CrMoB8 in C2/m, monoclinic, on the lattice of CrMnB8 / r²SCAN / density of states within about 0.2 eV of the Fermi level 0.103 states/eV per atom
AuNi3In2 in P-6m2, hexagonal / PBEsol / density of states within about 0.2 eV of the Fermi level 0.574 states/eV per atom
wurtzite GaP in P6_3mc, hexagonal / MACE-MPA-0 (machine-learned potential) / bulk modulus 81 GPa [observed: GaP (zincblende, F-43m): bulk modulus = 88.7 GPa]
CdLaScO4 in I4mm / SevenNet-l3i5+D3(BJ) (machine-learned potential) (remark: without LO-TO splitting) / highest zone-center phonon 657 cm-1